Simulation summary

We ran r2SCAN meta-GGA on Li₅IrO₆ (space group C2/m, #12) and found that its size of the spin moment per iridium atom with spin-orbit interaction included is 0.71 Bohr magnetons and its net spin moment with SOC is 1.84 μB per formula unit.